Simulation summary

HSE06 on r²SCAN geometries predicts that an O atom (bonded to 2 In, 1 Ga and 1 Zn; 2.53 Å from the defect) at interstitial H (charge -1; as H on metal; nearest metals Zn at 1.8 Å, In at 1.9 Å, Zn at 2.5 Å, In at 3.4 Å and Zn at 3.5 Å) in amorphous InGaZnO4 (cooled at 3 K/ps) (remark: such values missed their lab check; a learned potential made the glass; usually not the lowest form at this charge; includes a lasting rearrangement of the glass) has a ¹⁷O quadrupolar coupling constant C_Q of 2.58 MHz.